DFT results

| formula | space group | system | method | remark | m_e* [m_0] |
|---|---|---|---|---|---|
| monoclinic gallium selenide | C2/m, monoclinic | atomically thin sheet, 2L | DFT-r2SCAN | - | 0.33 |
| tetragonal Sc₂AsPO₈ | I4̄m2, tetragonal | - | mBJ | - | 0.87 |
| monoclinic Y₂SiGeO₇ | Cm, monoclinic | - | DFT-PBEsol | - | 0.48 |
| monoclinic HfSSe | Cm, monoclinic | atomically thin sheet, 1-layer-thick film | PBE+D3(BJ) | doubtful | 0.37 |
| CsRbB2C14 | Imm2 | - | PW91 | - | 0.10 |
| orthorhombic Pd₃K₂Te₄ | Fddd, orthorhombic | - | WC | - | 0.45 |
| Sc3B2AlN6 | Cm | - | DFT-PBEsol | - | 0.65 |
| monoclinic Zn₄ScNaN₄ | P2/m, monoclinic | - | r²SCAN+D3(BJ) | - | 0.18 |
| monoclinic ordered W₀.₅Mo₀.₅S₂ | Cm, monoclinic | atomically thin sheet, 2L | PBE+D3(BJ) | doubtful | 0.75 |
| monoclinic cadmium cyanamide | C2/m, monoclinic | - | DFT-PBEsol | doubtful | 0.69 |
| rhombohedral LAO | - | - | DFT-PBE | - | 0.97 |
| zinc-blende ScN | F-43m | - | revTPSS | doubtful | 0.79 |
| 1T-hafnium diselenide | - | atomically thin sheet, 2L | DFT (LDA) | doubtful: the gap is so narrow that the bands may be inverted | 0.31 |
| orthorhombic ordered Sn₀.₅Ge₀.₅Se | Pmc2₁, orthorhombic | atomically thin sheet, 3L | DFT (LDA) | - | 0.37 |
| tetragonal ordered NaTa₀.₅Nb₀.₅O₃ | P4/m, tetragonal | - | DFT-PBE | doubtful | 0.44 |
| hexagonal indium monotelluride | P6̄m2, hexagonal | atomically thin sheet, 1-layer-thick film | SCAN | doubtful | 0.15 |